{"formula": "Hf2ZnN", "sg": "Cmcm", "xc": "DFT-r2SCAN", "energy width of the hyperbolic regime [eV]": 0.00, "metric chroma (C*)": 3, "lightness L*": 78, "a* (CIE 1976 L*a*b*)": -1, "CIELAB yellow-blue coordinate b*": 3, "lowest of the three principal plasma energies [eV]": 2.76}
{"formula": "Cd4ZnSe5", "sg": "R3m", "xc": "G0W0@r2SCAN, with spin-orbit coupling where it matters, at 300 K", "hole DOS effective mass (G0W0) [mₑ]": 0.75}